First-principles data

When caesium silver bismuth iodide (Cs2AgBiI6) in P4/mmm, tetragonal is calculated with r²SCAN, the formation enthalpy is -1.10 eV atom⁻¹.
When Mg4 S1 Se2 Te1 in P3m1, trigonal is calculated with PET-OMAD-S (machine-learned potential), the formation enthalpy is -1.14 eV atom⁻¹.
When MnFeNi6 in P4/mmm is calculated with GGA-PBEsol, the formation enthalpy is -0.10 eV atom⁻¹.
We ran LDA on Mo1 S1 Se1 in P-3m1, trigonal (remark: doubtful: it includes the strain energy of another functional's geometry) and found that its formation enthalpy is -0.90 eV atom⁻¹.
We ran GGA-PBEsol on B1 C1 Fe1 Lu1 in P4mm, tetragonal and found that its formation enthalpy is -0.23 eV atom⁻¹.
When a sheet of vanadium(IV) selenide (VSe2) is calculated with PET-OMat-S (machine-learned potential), the formation enthalpy is -0.70 eV atom⁻¹.
When Li2TaNbSe6 in P4/m is calculated with PET-OMat-S (machine-learned potential), the formation enthalpy is -0.63 eV atom⁻¹.
When Pb2 S1 Te1 in C2/m, monoclinic (chemically ordered, C2/m) is calculated with LDA (remark: doubtful: it includes the strain energy of another functional's geometry), the formation enthalpy is -0.44 eV atom⁻¹.